TiZnGe (Cmcm)
functional: r2SCAN meta-GGA
remark: the magnetic order is undecided
net moment: 0.10 μB per atom

Zn₄In₅RhV₂O₁₈ (C2/m)
functional: r2SCAN meta-GGA
volume: 11.6 Å³ per atom

Nb₄CAs₃ (101̄1) surface (P6₃/mmc)
functional: r2SCAN meta-GGA
surface energy: 2.15 J/m²

Ag₃InO₆ (R3̄m)
functional: r2SCAN meta-GGA
energy of formation: -0.39 eV per atom

CuTa2O6 (P21/c)
functional: r2SCAN meta-GGA
volume: 11.4 Å³ per atom

GeSi₂As₃ (C2/m)
functional: HSE06 with spin-orbit coupling where it matters, at 300 K
density-of-states mass of the holes in HSE06: 1.63 mₑ

Rb2LiSi4As5Te2 (Cmc21)
functional: DFT-LDA
bulk modulus: 32 GPa

TlCuO2 (R-3m)
functional: r²SCAN+U
density: 8.18 g/cm³
energy above competing phases: 87 meV/atom
states at Fermi level: 0.14 per eV per atom

BaHfTe₃ (Pnma)
functional: r²SCANh
energy of formation: -1.49 eV per atom

Cu₂BeSiTe₄ (I4̄)
functional: r²SCANh
static permittivity: 10.3

Ca2Al3Zr16N21 (R3m)
functional: r2SCAN meta-GGA
net moment: 0.00 μB per atom

neodymium cuprate (Cmce)
functional: r²SCAN+U
bulk modulus: 146 GPa